DFT results

| Compound | Space group | Method | Remark | Formation energy from the elements [eV atom⁻¹] |
|---|---|---|---|---|
| CaVNO2 | I4/mcm | LDA | - | -2.66 |
| NiCuAl4 | C2/m | PBEsol | - | -0.21 |
| ordered SnW0.5Mo0.5S4 | P3m1 | r2SCAN | doubtful: it includes the strain energy of another functional's geometry | -0.45 |
| Ti2WC2 | P4/mbm | vdW-DF2 | - | -0.37 |
| Sc2PtAl4Ge2 | I4/mmm | r2SCAN | - | -0.74 |
| Hf4NbVSe6Te6 | P1 | HSE06 | doubtful: it includes the strain energy of another functional's geometry | -1.07 |
| RuNiPtIn | F-43m | MACE-MPA-0 (machine-learned potential) | - | 0.08 |
| Cu4CdSnS6 | P2/m | r2SCAN | doubtful: it includes the strain energy of another functional's geometry | -0.30 |
| Ag4Cu3Al | I4/mmm | HSE06 | doubtful: it includes the strain energy of another functional's geometry | 0.02 |
| In3BP4 | Amm2 | LDA | - | 0.01 |
| Nb7Ni | R-3m | HSE06 | doubtful: it includes the strain energy of another functional's geometry | 0.01 |
| VFeIr2 | Pmmm | TM | - | -0.31 |
| ordered HgBeSe0.5Te1.5 | P3m1 | r2SCAN | - | -0.26 |
| BaCu2Sn2 | P4/nmm | r2SCAN+D3(BJ) | doubtful: it includes the strain energy of another functional's geometry | -0.35 |
| Nb10V | C2/m | MACE-MPA-0 (machine-learned potential) | doubtful: it relaxed to a cell whose proportions differ from the given one's by over 8% | 0.01 |
| Lu5Se4S | I4/mmm | OFR2 | doubtful: it includes the strain energy of another functional's geometry | -1.74 |
| In3GaAl3Sb7 | R3m | HSE06 | - | -0.24 |
| ReWCr10 | P-1 | OFR2 | doubtful: it includes the strain energy of another functional's geometry | 0.07 |
| Al6MoO12 | R-3 | MS1 | - | -2.78 |
| Cu2BiSbS2F4 | Amm2 | r2SCAN | - | -1.41 |
| Sc4NiPt2Pd | R-3m | PBEsol | - | -0.97 |
| Nb6GaBi | Pm-3 | WC | doubtful: it includes the strain energy of another functional's geometry | -0.08 |
| MnFe8Pt3 | P2/m | PET-OMat-S (machine-learned potential) | not the ground state | -0.08 |
| Ti2MoPt | P4/mmm | optB88-vdW | - | -0.65 |